Compound  Space group  Case  Theory  Formation energy [eV]
Y5Sc3  P4mm  neutral Sc interstitial, 32-atom cell, Sc-rich  r²SCAN  1.16
In4GaBAs6  P1  neutral Ga-on-In antisite (site 1 of 4), 36-atom cell, from the pure elements  GGA-PBEsol  -0.41